{"compound": "La6NSe3S2", "space_group": "C2/m, monoclinic", "method": "DFT (r2SCAN)", "unit-cell edge length a [Å]": 7.186, "b lattice parameter [Å]": 12.44, "unit-cell parameter c [Å]": 7.323}
{"compound": "GaNaO2(110) surface", "space_group": "I-42d, tetragonal", "system": "7.3 Å film", "method": "SCAN", "ionization potential [eV]": 5.96}